When KPdNpSe3 [Cmcm] is calculated with r2SCAN+rVV10, the Pd 4d partial density of states at the Fermi level per eV per Pd atom is 0.71, the Np 6d partial density of states at the Fermi level per eV per Np atom is 0.16, the Np 5f partial density of states at the Fermi level per eV per Np atom is 0.61 and the Se 4p partial density of states at the Fermi level per eV per Se atom is 0.33.
We ran DFT (r2SCAN) on epsilon-AuSn2 and found that its imaginary part of the interband dielectric function at 3 eV is 15 and its imaginary part of the interband dielectric function at 5 eV is 3.9.
When NbFe3 [P6_3/mmc] is calculated with DFT (r2SCAN), the net magnetization is 1.54 μ_B/atom.
We ran DFT (r2SCAN) on Sc4Os7Ge6 [Im-3m] and found that its average atomic basin volume of scandium from Bader analysis is 10.0 Å³, its average atomic basin volume of osmium from Bader analysis is 19.3 Å³ and its average atomic basin volume of germanium from Bader analysis is 15.6 Å³.
When Na4Ho3YSe8 [R-3m] is calculated with r2SCAN+rVV10, the CBM effective mass is 0.52 m0.
We ran DFT (r2SCAN) on Na2CdZrS4 [P2/m] and found that its average atomic basin volume of sodium from Bader analysis is 9.2 Å³, its average atomic basin volume of cadmium from Bader analysis is 16.5 Å³, its average atomic basin volume of zirconium from Bader analysis is 12.6 Å³ and its average atomic basin volume of sulfur from Bader analysis is 30.2 Å³.
When BaPbI4 [C2/m] is calculated with r2SCAN+rVV10, the b-axis electron effective mass is 0.23 m0, the effective electron mass at 17° to the ab-plane normal is 0.81 m0 and the electron effective mass at 17° from the a axis is 2.4 m0.
We ran r2SCAN+rVV10 on PtGa2I4Cl4 [C2/m] and found that its avg. Bader charge (Pt) is 0.03 e, its avg. Bader charge (Ga) is 1.38 e, its avg. Bader charge (I) is -0.11 e and its avg. Bader charge (Cl) is -0.59 e.
When Sm5V2O12 [C2/m] is calculated with r2SCAN+U shifted to the HSE06 gap (remark: 4f levels left out), the computed energy difference ΔE (absorption onset minus band gap) is 0.15 eV, the absorption threshold for vertical transitions at α = 10 μm⁻¹ is 1.73 eV, the direct contribution to the absorption coefficient at 589 nm is 0.00 per μm and the limiting efficiency of a 0.5-micrometre-thick solar cell based on the direct absorption spectrum is 13.0 %.
When PrBi [Fm-3m] is calculated with r2SCAN+rVV10, the spectral position of the reflectivity minimum is 650 nm and the R at the reflectance dip is 40 %.
We ran DFT (r2SCAN) on V3Ga [Cmcm] (remark: metallic, and in good metals electrons carry most of the heat) and found that its B/G is 1.83, its P-wave velocity VP is 6.34 km s⁻¹, its shear wave velocity is 3.56 km s⁻¹, its average sound speed v_avg is 3.96 km s⁻¹, its ΘD is 495 K and its κ_min is 1.3 W/mK. Measurements on V3Ga (Pm-3n) find a Debye temperature of 310 K (0 K, calorimetric, argon-quenched from 1250 °C).
When La2WO6 [Pbca] is calculated with hybrid DFT (HSE06), the computed minimum vertical gap between the valence and conduction bands is 4.39 eV, the computed band gap including spin-orbit coupling is 4.36 eV and the computed lowest direct energy gap with spin–orbit effects is 4.36 eV.
We ran DFT (r2SCAN) on Ca5Ir19Si12 [P-62m] and found that its plasma energy ħω_p is 2.37 eV, its RMS Fermi velocity is 3.41 ×10⁵ m/s, its electrical resistivity times electron MFP is 31.8 ×10⁻¹⁶ Ω m², its lowest plasma frequency ωp is 1.87 eV, its plasma frequency along the direction where it is highest is 3.15 eV and its resistivity scaling figure of merit ρλ for the best axis is 18.7 ×10⁻¹⁶ Ω m².
We ran r2SCAN+rVV10 on Ba2Sb [Cmcm] and found that its magnetization is 0.078 T and its spin polarization at the Fermi level is 17 %.
We ran r2SCAN+rVV10 on Cs4SbBr [C2/c] and found that its volume is 51.2 A^3/atom.
When Cs2Pb2(CO3)3 [I2_13] is calculated with DFT (r2SCAN), the energy above the convex hull is 0.0 meV atom⁻¹, the cohesive energy is 5.12 eV/atom, the ρ is 5.47 g/cm³ and the energy of formation including the spin-orbit interaction is -1.610 eV/atom.